B2GP-PLYP-D3(BJ)//ωB97X-D3(BJ) predicts that the gas-phase dissociative electron attachment e⁻ + Al(iPr)Cl2 → Al(iPr)Cl + Cl⁻ (remark: not checked against measurements) has a thermochemical threshold energy at 0 K of 1.49 eV.